Within PBEsol, Co3 Fe6 Ge2 Sn7 [No. 191] is found to have a formation energy of -0.1 eV/atom.
Pt9 Sc10 [No. 87] was studied in r²SCAN, where its shear elastic modulus equals 50 GPa and its modulus of elasticity in tension equals 134 GPa.
Zr5Pt2In4 [Pbam] was studied in r²SCAN, where its magnetic moment per atom equals 0.0 Bohr magnetons per atom.
Within HSE06, Li13 N7 Zn4 [No. 166] is found to have a theoretical bandgap energy of 1.4 eV.
O15 S2 Te2 W1 [No. 2] was studied in r²SCAN+D4, where its formation energy equals -1.3 eV/atom.
Bi1 Sn2 Sr1 (1 3 1) [No. 63] was studied in r²SCAN+rVV10, where its γ$_{surf}$ equals 0.5 J/m².
Within r²SCAN, the (211) surface of HfNi4Si2 [P42/mnm] (no spin) is found to have a work function φ of 4.7 eV.
Ba2 Cu1 O6 W1 [No. 139] was studied in r²SCAN, where its formation energy equals -2.5 eV/atom.
Cr1 N3 Ti2 [No. 129] was studied in r²SCAN, where its highest magnetic moment on any atom equals 2.27 Bohr magnetons, its saturation magnetization equals 0.00 T, its magnitude of the spin polarization at the Fermi level equals 0.00 % and its magnetic energy difference ΔE = E$_{other}$ − E$_{FM}$ (lowest-energy other order) equals -48 meV per magnetic atom.
Within r²SCAN, N3 Sc1 Ti2 [No. 139] is found to have a crystal density of 5.03 g/cm^3, a decomposition energy (negative if stable) of 26 meV atom⁻¹, a cohesive energy of the solid of 6.63 eV/atom and a total DOS at the Fermi energy of 0.35 per eV per atom.
Ca1 Hf2 N4 Zr1 (2 1 0) [No. 11] was studied in r²SCAN, where its γ$_{surf}$ equals 1.4 J/m².
Within r²SCAN, CaMgAl4C4 [P-3m1] is found to have a crystal density of 3.01 g/cm^3, a decomposition energy (negative if stable) of 5 meV atom⁻¹ and a cohesive energy of the solid of 5.13 eV/atom.